Calculations on the second transition state in the aqueous cleavage of the Si-Si bond of SiH(OH)-Si on an edge of a ten-atom cage cut from silicon and capped with H, as on a (100) face (a cluster model of silicon) by HF2⁻ with NH4⁺ (3 further explicit waters, etchant at 1 mol/L, its parts already together, associative path; at this point: Si-Si breaks) with ωB97M-V/SMD//B3LYP-D4 yield a Si-Si Wiberg bond order (bond to the leaving group) of 0.10, a charge of the central Si in Knizia's intrinsic atomic orbital scheme of 1.27 e and a leaving-silicon IAO charge of -0.42 e.
Calculations on the second transition state in the aqueous cleavage of the Si-Si bond of SiF3-Si(SiH3)2GeH3 (a cluster model of SiGe) by HF2⁻ (3 further explicit waters, etchant at 1 mol/L, associative path; at this point: Si-F forms and H transfer) with ωB97M-V/SMD//B3LYP-D4 yield a Si-Si Wiberg bond order (bond to the leaving group) of 0.82, a charge of the central Si in Knizia's intrinsic atomic orbital scheme of 1.72 e, a leaving-silicon IAO charge of -0.20 e and a Wiberg bond index (WBI) for the incipient Si–F bond of 0.14.
Calculations on the third transition state along the aqueous HF2⁻ etching pathway of silicon, modeled as Si-Si bond cleavage in the SiF3-SiH2F cluster (3 further explicit waters, etchant at 1 mol/L, associative path; at this point: Si-F forms and H transfer) with ωB97M-V/SMD//B3LYP-D4 yield a Si-Si Wiberg bond order (bond to the leaving group) of 0.86, a charge of the central Si in Knizia's intrinsic atomic orbital scheme of 1.65 e, a leaving-silicon IAO charge of 0.79 e and a Wiberg bond index (WBI) for the incipient Si–F bond of 0.15.